Simulation summary

Calculations on one He atom in amorphous Ta2O5 with transition-state theory on PBE0-D3(BJ) on r²SCAN+rVV10 geometries (remark: not checked against measurements; a learned potential made the glass; uncertain by an order of magnitude or more; a real film may be far more permeable; in some cells the barrier is only a lower bound for its path) yield a median log10 gas permeability over 5 cells (mol·m⁻¹·s⁻¹·Pa⁻¹, dilute limit, 25 °C) of -26.9, a median log10 gas permeability over 5 cells (mol·m⁻¹·s⁻¹·Pa⁻¹, dilute limit, 200 °C) of -21.9 and a median log10 gas permeability over 5 cells (mol·m⁻¹·s⁻¹·Pa⁻¹, dilute limit, 400 °C) of -19.4.
Calculations on one CO molecule in organosilicate glass (SiCOH) with CH3/Si = 2/3 (Si₂₇C₁₈O₄₅H₅₄ model) with transition-state theory on r²SCAN+rVV10 (remark: not checked against measurements; the glass is a bond-switching model; uncertain by an order of magnitude or more; a real film may be far more permeable; in some cells a lower path may be missing, or the top is approximate, as no saddle converged, or one of the path's saddles is unconfirmed, so the barrier may be too low) yield a median log10 gas permeability over 5 cells (mol·m⁻¹·s⁻¹·Pa⁻¹, dilute limit, 25 °C) of -17.8, a median log10 gas permeability over 5 cells (mol·m⁻¹·s⁻¹·Pa⁻¹, dilute limit, 200 °C) of -16.6 and a median log10 gas permeability over 5 cells (mol·m⁻¹·s⁻¹·Pa⁻¹, dilute limit, 400 °C) of -16.0.
With transition-state theory on r²SCAN+rVV10, we obtain for one Kr atom in amorphous-phase ZrO₂ (remark: not checked against measurements; a learned potential made the glass; may be too low, as a cell with no path isn't counted; uncertain by an order of magnitude or more; a real film may be far more permeable; in some cells a lower path may be missing, or one of the path's saddles is unconfirmed, so the barrier may be too low) a median log10 gas permeability over 4 cells (mol·m⁻¹·s⁻¹·Pa⁻¹, dilute limit, 25 °C) of -120.0, a median log10 gas permeability over 4 cells (mol·m⁻¹·s⁻¹·Pa⁻¹, dilute limit, 200 °C) of -81.0 and a median log10 gas permeability over 4 cells (mol·m⁻¹·s⁻¹·Pa⁻¹, dilute limit, 400 °C) of -61.3.
With transition-state theory on r²SCAN+rVV10, we obtain for one Ne atom in amorphous-phase SiO₂ (remark: a learned potential made the glass; uncertain by an order of magnitude or more) a median log10 gas permeability over 5 cells (mol·m⁻¹·s⁻¹·Pa⁻¹, dilute limit, 200 °C) of -16.7, a median log10 gas permeability over 5 cells (mol·m⁻¹·s⁻¹·Pa⁻¹, dilute limit, 400 °C) of -15.8 and a median log10 gas permeability over 5 cells (mol·m⁻¹·s⁻¹·Pa⁻¹, dilute limit, 900 °C) of -14.9.
With transition-state theory on r²SCAN+rVV10, we obtain for one H2O molecule in hydrogenated amorphous SiCN with 21 atomic percent hydrogen (simulated as Si₄₆N₃₂C₂₆H₂₈) (at one cell's bottleneck, in a ring of 9 Si, 4 C and 5 N atoms, centred 1.68 Å from the nearest atom of the undisturbed glass, closest contact H to N 1.52 Å) (remark: not checked against measurements; the glass is a bond-switching model; may hold only below about 10^1 Pa; for the intact gas, which may also react with the glass; uncertain by an order of magnitude or more; a real film may be far more permeable) a log10 permeability coefficient (mol m⁻¹ s⁻¹ Pa⁻¹) for that cell at 25 °C, dilute gas of -27.1.
Calculations on one H2 molecule in amorphous-phase GeS₂ (at one cell's bottleneck, in a ring of 9 Ge and 9 S atoms, centred 2.64 Å from the nearest atom of the undisturbed glass, closest contact H to S 2.81 Å) with transition-state theory on r²SCAN+rVV10 (remark: not checked against measurements; a learned potential made the glass; one of the path's saddles is unconfirmed, so the barrier may be too low; uncertain by an order of magnitude or more; a real film may be far more permeable) yield a log10 permeability coefficient (mol m⁻¹ s⁻¹ Pa⁻¹) for that cell at 25 °C, dilute gas of -14.9, a log10 permeability coefficient (mol m⁻¹ s⁻¹ Pa⁻¹) for that cell at 200 °C, dilute gas of -13.7 and a log10 permeability coefficient (mol m⁻¹ s⁻¹ Pa⁻¹) for that cell at 400 °C, dilute gas of -13.0.
With transition-state theory on rev-vdW-DF2 on r²SCAN+rVV10 geometries, we obtain for one NH3 molecule in P-doped amorphous SiO2 (PSG) with eight Si atoms for every P atom (simulation cell Si₃₂P₄O₇₄) (remark: not checked against measurements; the glass is a bond-switching model; uncertain by an order of magnitude or more; a real film may be far more permeable; in some cells a lower path may be missing) a median log10 gas permeability over 5 cells (mol·m⁻¹·s⁻¹·Pa⁻¹, dilute limit, 200 °C) of -19.6, a median log10 gas permeability over 5 cells (mol·m⁻¹·s⁻¹·Pa⁻¹, dilute limit, 400 °C) of -18.3 and a median log10 gas permeability over 5 cells (mol·m⁻¹·s⁻¹·Pa⁻¹, dilute limit, 900 °C) of -17.0.
Calculations on one CH4 molecule in amorphous SiBCN containing 8 atomic percent hydrogen (modeled as Si₂₈B₂₄N₅₄C₈H₁₀) (at one cell's bottleneck, in a ring of 8 Si, 3 B and 11 N atoms, centred 1.61 Å from the nearest atom of the undisturbed glass, closest contact H to H 1.89 Å) with transition-state theory on r²SCAN+rVV10 (remark: not checked against measurements; the glass is a bond-switching model; may hold only below about 10^5 Pa; for the intact gas, which may also react with the glass; uncertain by an order of magnitude or more; a real film may be far more permeable) yield a log10 permeability coefficient (mol m⁻¹ s⁻¹ Pa⁻¹) for that cell at 25 °C, dilute gas of -50.8.
Calculations on one He atom in amorphous-phase ZrSiO₄ with transition-state theory on r²SCAN on r²SCAN+rVV10 geometries (remark: the same calculation in r2SCAN+rVV10 missed its lab check on average over such films; a learned potential made the glass; uncertain by an order of magnitude or more; a real film may be far more permeable) yield a median log10 gas permeability over 5 cells (mol·m⁻¹·s⁻¹·Pa⁻¹, dilute limit, 25 °C) of -26.3, a median log10 gas permeability over 5 cells (mol·m⁻¹·s⁻¹·Pa⁻¹, dilute limit, 200 °C) of -21.4, a median log10 gas permeability over 5 cells (mol·m⁻¹·s⁻¹·Pa⁻¹, dilute limit, 400 °C) of -19.0 and a median log10 gas permeability over 5 cells (mol·m⁻¹·s⁻¹·Pa⁻¹, dilute limit, 900 °C) of -16.6.
With transition-state theory on rev-vdW-DF2 on r²SCAN+rVV10 geometries, we obtain for one Ne atom in hydrogenated amorphous carbon (a-C:H) with 36% H (modelled as C96H54) (remark: not checked against measurements; the glass is a bond-switching model; uncertain by an order of magnitude or more; a real film may be far more permeable) a median log10 gas permeability over 5 cells (mol·m⁻¹·s⁻¹·Pa⁻¹, dilute limit, 25 °C) of -29.2, a median log10 gas permeability over 5 cells (mol·m⁻¹·s⁻¹·Pa⁻¹, dilute limit, 200 °C) of -23.4 and a median log10 gas permeability over 5 cells (mol·m⁻¹·s⁻¹·Pa⁻¹, dilute limit, 400 °C) of -20.5.
Calculations on one H2O molecule in H-free amorphous silicon oxycarbide with 9 at.% C (Si₄₂C₁₀O₆₄ model) (at one cell's bottleneck, in a ring of 14 Si, 2 C and 12 O atoms, centred 2.95 Å from the nearest atom of the undisturbed glass, closest contact H to O 2.17 Å) with transition-state theory on r²SCAN+rVV10 (remark: not checked against measurements; the glass is a bond-switching model; may hold only below about 10^1 Pa; for the intact gas, which may also react with the glass; uncertain by an order of magnitude or more; a real film may be far more permeable) yield a log10 permeability coefficient (mol m⁻¹ s⁻¹ Pa⁻¹) for that cell at 25 °C, dilute gas of -10.5.
Calculations on one Cl2 molecule in amorphous SiOCN with 11% H (modelled as Si40O40N18C10H14) with transition-state theory on PBE0-D3(BJ) on r²SCAN+rVV10 geometries (remark: not checked against measurements; the glass is a bond-switching model; may hold only below about 10^4 Pa; for the intact gas, which may also react with the glass; may be too low, as a cell with no path isn't counted; uncertain by an order of magnitude or more; a real film may be far more permeable) yield a median log10 gas permeability over 2 cells (mol·m⁻¹·s⁻¹·Pa⁻¹, dilute limit, 25 °C) of -23.5.
With transition-state theory on r²SCAN+rVV10, we obtain for one NH3 molecule in non-crystalline SiO₂ with 1 mol of OH per 6 mol of Si (simulation cell Si₃₆O₇₅H₆) (at one cell's bottleneck, in a ring of 10 Si and 10 O atoms, centred 2.37 Å from the nearest atom of the undisturbed glass, closest contact H to O 1.88 Å) (remark: not checked against measurements; the glass is a bond-switching model; may hold only below about 10^-1 Pa; a lower path may be missing; uncertain by an order of magnitude or more; a real film may be far more permeable) a log10 permeability coefficient (mol m⁻¹ s⁻¹ Pa⁻¹) for that cell at 25 °C, dilute gas of -20.2.
Calculations on one N2 molecule in amorphous-phase Al₂SiO₅ (at one cell's bottleneck, in a ring of 3 Al, 3 Si and 6 O atoms, centred 1.59 Å from the nearest atom of the undisturbed glass, closest contact N to O 2.37 Å) with transition-state theory on r²SCAN+rVV10 (remark: not checked against measurements; a learned potential made the glass; bonds of the glass change; uncertain by an order of magnitude or more; a real film may be far more permeable) yield a log10 permeability coefficient (mol m⁻¹ s⁻¹ Pa⁻¹) for that cell at 25 °C, dilute gas of -58.6, a log10 permeability coefficient (mol m⁻¹ s⁻¹ Pa⁻¹) for that cell at 200 °C, dilute gas of -42.7, a log10 permeability coefficient (mol m⁻¹ s⁻¹ Pa⁻¹) for that cell at 400 °C, dilute gas of -34.7 and a log10 permeability coefficient (mol m⁻¹ s⁻¹ Pa⁻¹) for that cell at 900 °C, dilute gas of -26.4.
Calculations on one He atom in hydrogenated amorphous silicon carbonitride (SiCN:H) with 39% H (modelled as Si36N22C28H54) (at one cell's bottleneck, in a ring of 13 Si, 10 C and 3 N atoms, centred 1.98 Å from the nearest atom of the undisturbed glass, closest contact He to H 2.04 Å) with transition-state theory on r²SCAN+rVV10 (remark: not checked against measurements; the glass is a bond-switching model; uncertain by an order of magnitude or more; a real film may be far more permeable) yield a log10 permeability coefficient (mol m⁻¹ s⁻¹ Pa⁻¹) for that cell at 25 °C, dilute gas of -15.7, a log10 permeability coefficient (mol m⁻¹ s⁻¹ Pa⁻¹) for that cell at 200 °C, dilute gas of -14.7 and a log10 permeability coefficient (mol m⁻¹ s⁻¹ Pa⁻¹) for that cell at 400 °C, dilute gas of -14.1.
With transition-state theory on r²SCAN+rVV10, we obtain for one H2O molecule in amorphous-phase Si₂N₂O (at one cell's bottleneck, in a ring of 6 Si, 3 N and 3 O atoms, centred 1.4 Å from the nearest atom of the undisturbed glass, closest contact H to O 1.47 Å) (remark: not checked against measurements; a learned potential made the glass; for the intact gas, which may also react with the glass; uncertain by an order of magnitude or more; a real film may be far more permeable) a log10 permeability coefficient (mol m⁻¹ s⁻¹ Pa⁻¹) for that cell at 200 °C, dilute gas of -64.5, a log10 permeability coefficient (mol m⁻¹ s⁻¹ Pa⁻¹) for that cell at 400 °C, dilute gas of -50.2 and a log10 permeability coefficient (mol m⁻¹ s⁻¹ Pa⁻¹) for that cell at 900 °C, dilute gas of -35.8.
Calculations on one H2O molecule in Si₅₂N₅₆H₁₆ model of Si-rich a-SiN:H with 13% hydrogen content with transition-state theory on r²SCAN on r²SCAN+rVV10 geometries (remark: not checked against measurements; the glass is a bond-switching model; for the intact gas, which may also react with the glass; may be too low, as a cell with no path isn't counted; uncertain by an order of magnitude or more; a real film may be far more permeable) yield a log10 of the permeability in mol/(m s Pa) (dilute gas, 200 °C, median from one cell) of -64.0 and a log10 of the permeability in mol/(m s Pa) (dilute gas, 400 °C, median from one cell) of -49.9.
Calculations on one Ar atom in amorphous HfSiO4 (at one cell's bottleneck, in a ring of 3 Hf, 4 Si and 7 O atoms, centred 1.96 Å from the nearest atom of the undisturbed glass, closest contact Ar to O 2.47 Å) with transition-state theory on r²SCAN+rVV10 (remark: not checked against measurements; a learned potential made the glass; bonds of the glass change; uncertain by an order of magnitude or more; a real film may be far more permeable) yield a log10 permeability coefficient (mol m⁻¹ s⁻¹ Pa⁻¹) for that cell at 25 °C, dilute gas of -48.8, a log10 permeability coefficient (mol m⁻¹ s⁻¹ Pa⁻¹) for that cell at 200 °C, dilute gas of -36.0, a log10 permeability coefficient (mol m⁻¹ s⁻¹ Pa⁻¹) for that cell at 400 °C, dilute gas of -29.5 and a log10 permeability coefficient (mol m⁻¹ s⁻¹ Pa⁻¹) for that cell at 900 °C, dilute gas of -22.9.
With transition-state theory on r²SCAN on r²SCAN+rVV10 geometries, we obtain for one H2O molecule in Si₂₈B₆P₄O₇₅ glass (a borophosphosilicate with Si, B and P in the atomic proportions 14:3:2) (remark: not checked against measurements; the glass is a bond-switching model; may hold only below about 10^2 Pa; uncertain by an order of magnitude or more; a real film may be far more permeable; in some cells a lower path may be missing) a median log10 gas permeability over 5 cells (mol·m⁻¹·s⁻¹·Pa⁻¹, dilute limit, 25 °C) of -20.3.
Calculations on one HCl molecule in a-Si:H (10% H, H₁₂Si₁₀₈ cell) (at one cell's bottleneck, in a ring of 11 Si atoms, centred 1.25 Å from the nearest atom of the undisturbed glass, closest contact H to H 1.99 Å) with transition-state theory on r²SCAN+rVV10 (remark: not checked against measurements; a learned potential made the glass; for the intact gas, which may also react with the glass; uncertain by an order of magnitude or more; a real film may be far more permeable) yield a log10 permeability coefficient (mol m⁻¹ s⁻¹ Pa⁻¹) for that cell at 25 °C, dilute gas of -65.3, a log10 permeability coefficient (mol m⁻¹ s⁻¹ Pa⁻¹) for that cell at 200 °C, dilute gas of -46.9 and a log10 permeability coefficient (mol m⁻¹ s⁻¹ Pa⁻¹) for that cell at 400 °C, dilute gas of -37.6.
With transition-state theory on r²SCAN+rVV10, we obtain for one CO2 molecule in methylated silica glass (SiCOH) with equal numbers of methyl groups and Si atoms (simulation cell Si₂₂C₂₂O₃₃H₆₆) (at one cell's bottleneck, centred 1.25 Å from the nearest atom of the undisturbed glass, closest contact O to H 2.51 Å) (remark: not checked against measurements; the glass is a bond-switching model; the gas only turns or shifts at the saddle; one of the path's saddles is unconfirmed, so the barrier may be too low; uncertain by an order of magnitude or more; a real film may be far more permeable) a log10 permeability coefficient (mol m⁻¹ s⁻¹ Pa⁻¹) for that cell at 25 °C, dilute gas of -15.8, a log10 permeability coefficient (mol m⁻¹ s⁻¹ Pa⁻¹) for that cell at 200 °C, dilute gas of -15.4 and a log10 permeability coefficient (mol m⁻¹ s⁻¹ Pa⁻¹) for that cell at 400 °C, dilute gas of -15.1.
Calculations on one HF molecule in sp²-bonded amorphous BN with transition-state theory on rev-vdW-DF2 on r²SCAN+rVV10 geometries (remark: not checked against measurements; the glass is a bond-switching model; for the intact gas, which may also react with the glass; may be too low, as a cell with no path isn't counted; uncertain by an order of magnitude or more; a real film may be far more permeable; in some cells the gas reacts beyond the saddle) yield a median log10 gas permeability over 2 cells (mol·m⁻¹·s⁻¹·Pa⁻¹, dilute limit, 200 °C) of -28.7 and a median log10 gas permeability over 2 cells (mol·m⁻¹·s⁻¹·Pa⁻¹, dilute limit, 400 °C) of -24.6.
Calculations on one Kr atom in amorphous HfO2 with transition-state theory on r²SCAN+rVV10 (remark: not checked against measurements; a learned potential made the glass; uncertain by an order of magnitude or more; a real film may be far more permeable; in some cells the gas only turns or shifts at the saddle, or the barrier is only a lower bound for its path, or a lower path may be missing, or one of the path's saddles is unconfirmed, so the barrier may be too low) yield a median log10 gas permeability over 5 cells (mol·m⁻¹·s⁻¹·Pa⁻¹, dilute limit, 25 °C) of -123.2, a median log10 gas permeability over 5 cells (mol·m⁻¹·s⁻¹·Pa⁻¹, dilute limit, 200 °C) of -83.0 and a median log10 gas permeability over 5 cells (mol·m⁻¹·s⁻¹·Pa⁻¹, dilute limit, 400 °C) of -62.6.
With transition-state theory on r²SCAN+rVV10, we obtain for one H2 molecule in amorphous SiOₓ with x = 1.75 (modelled as Si40O70) (at one cell's bottleneck, in a ring of 7 Si and 6 O atoms, centred 2.45 Å from the nearest atom of the undisturbed glass, closest contact H to O 2.58 Å) (remark: not checked against measurements; the glass is a bond-switching model; uncertain by an order of magnitude or more; a real film may be far more permeable) a log10 permeability coefficient (mol m⁻¹ s⁻¹ Pa⁻¹) for that cell at 25 °C, dilute gas of -15.4, a log10 permeability coefficient (mol m⁻¹ s⁻¹ Pa⁻¹) for that cell at 200 °C, dilute gas of -14.3, a log10 permeability coefficient (mol m⁻¹ s⁻¹ Pa⁻¹) for that cell at 400 °C, dilute gas of -13.7 and a log10 permeability coefficient (mol m⁻¹ s⁻¹ Pa⁻¹) for that cell at 900 °C, dilute gas of -13.0.
Calculations on one CO molecule in a-SiN:H with 20 at.% H (Si₄₄N₆₂H₂₆ model) with transition-state theory on PBE0-D3(BJ) on r²SCAN+rVV10 geometries (remark: not checked against measurements; the glass is a bond-switching model; for the intact gas, which may also react with the glass; uncertain by an order of magnitude or more; a real film may be far more permeable; in some cells what the saddle joins is unconfirmed, or the gas reacts beyond the saddle) yield a median log10 gas permeability over 5 cells (mol·m⁻¹·s⁻¹·Pa⁻¹, dilute limit, 25 °C) of -60.0, a median log10 gas permeability over 5 cells (mol·m⁻¹·s⁻¹·Pa⁻¹, dilute limit, 200 °C) of -43.7 and a median log10 gas permeability over 5 cells (mol·m⁻¹·s⁻¹·Pa⁻¹, dilute limit, 400 °C) of -35.4.
Calculations on one HF molecule in amorphous SiC:H with a hydrogen content of 42 at.% (simulation cell Si₄₀C₄₄H₆₀) with transition-state theory on r²SCAN on r²SCAN+rVV10 geometries (remark: not checked against measurements; the glass is a bond-switching model; may hold only below about 10^4 Pa; uncertain by an order of magnitude or more; a real film may be far more permeable) yield a median log10 gas permeability over 5 cells (mol·m⁻¹·s⁻¹·Pa⁻¹, dilute limit, 25 °C) of -29.6.
Calculations on one Ar atom in organosilicate glass (SiCOH) with CH2 as a quarter of its bridges (modelled as Si32C16O48H32) (at one cell's bottleneck, centred 1.65 Å from the nearest atom of the undisturbed glass, closest contact Ar to H 2.33 Å) with transition-state theory on r²SCAN+rVV10 (remark: not checked against measurements; the glass is a bond-switching model; may hold only below about 10^5 Pa; uncertain by an order of magnitude or more; a real film may be far more permeable) yield a log10 permeability coefficient (mol m⁻¹ s⁻¹ Pa⁻¹) for that cell at 25 °C, dilute gas of -19.4.
Calculations on one H2O molecule in amorphous InGaZnO4 with transition-state theory on r²SCAN on r²SCAN+rVV10 geometries (remark: not checked against measurements; a learned potential made the glass; for the intact gas, which may also react with the glass; may be too low, as a cell with no path isn't counted; uncertain by an order of magnitude or more; a real film may be far more permeable; in some cells the gas reacts beyond the saddle) yield a log10 of the permeability in mol/(m s Pa) (dilute gas, 25 °C, median from one cell) of -64.5, a log10 of the permeability in mol/(m s Pa) (dilute gas, 200 °C, median from one cell) of -46.6 and a log10 of the permeability in mol/(m s Pa) (dilute gas, 400 °C, median from one cell) of -37.6.
With transition-state theory on rev-vdW-DF2 on r²SCAN+rVV10 geometries, we obtain for one triplet O2 molecule in Si₃₆F₈O₆₈ model of FSG (SiOF) containing 7 atom % F (remark: not checked against measurements; the glass is a bond-switching model; the search can miss sites where the gas takes an electron or reacts; uncertain by an order of magnitude or more; a real film may be far more permeable; in some cells the top is approximate, as no saddle converged) a median log10 gas permeability over 5 cells (mol·m⁻¹·s⁻¹·Pa⁻¹, dilute limit, 25 °C) of -23.0, a median log10 gas permeability over 5 cells (mol·m⁻¹·s⁻¹·Pa⁻¹, dilute limit, 200 °C) of -20.1, a median log10 gas permeability over 5 cells (mol·m⁻¹·s⁻¹·Pa⁻¹, dilute limit, 400 °C) of -18.5 and a median log10 gas permeability over 5 cells (mol·m⁻¹·s⁻¹·Pa⁻¹, dilute limit, 900 °C) of -16.8.
With transition-state theory on r²SCAN+rVV10, we obtain for one HF molecule in amorphous-phase Si₄O₅N₂ (at one cell's bottleneck, in a ring of 6 Si, 1 N and 5 O atoms, centred 2.11 Å from the nearest atom of the undisturbed glass, closest contact H to O 1.55 Å) (remark: not checked against measurements; a learned potential made the glass; may hold only below about 10^3 Pa; for the intact gas, which may also react with the glass; uncertain by an order of magnitude or more; a real film may be far more permeable) a log10 permeability coefficient (mol m⁻¹ s⁻¹ Pa⁻¹) for that cell at 25 °C, dilute gas of -23.5.
Calculations on one Ne atom in amorphous AlN (at one cell's bottleneck, in a ring of 4 Al and 4 N atoms, centred 1.66 Å from the nearest atom of the undisturbed glass, closest contact Ne to Al 2.02 Å) with transition-state theory on r²SCAN+rVV10 (remark: not checked against measurements; a learned potential made the glass; bonds of the glass change; uncertain by an order of magnitude or more; a real film may be far more permeable) yield a log10 permeability coefficient (mol m⁻¹ s⁻¹ Pa⁻¹) for that cell at 25 °C, dilute gas of -84.2, a log10 permeability coefficient (mol m⁻¹ s⁻¹ Pa⁻¹) for that cell at 200 °C, dilute gas of -58.4 and a log10 permeability coefficient (mol m⁻¹ s⁻¹ Pa⁻¹) for that cell at 400 °C, dilute gas of -45.3.
With transition-state theory on rev-vdW-DF2 on r²SCAN+rVV10 geometries, we obtain for one Kr atom in amorphous-phase Al₂O₃ (remark: not checked against measurements; a learned potential made the glass; uncertain by an order of magnitude or more; a real film may be far more permeable; in some cells the gas only turns or shifts at the saddle, or one of the path's saddles is unconfirmed, so the barrier may be too low, or a lower path may be missing, or the top is approximate, as no saddle converged) a median log10 gas permeability over 5 cells (mol·m⁻¹·s⁻¹·Pa⁻¹, dilute limit, 25 °C) of -120.9, a median log10 gas permeability over 5 cells (mol·m⁻¹·s⁻¹·Pa⁻¹, dilute limit, 200 °C) of -81.6 and a median log10 gas permeability over 5 cells (mol·m⁻¹·s⁻¹·Pa⁻¹, dilute limit, 400 °C) of -61.7.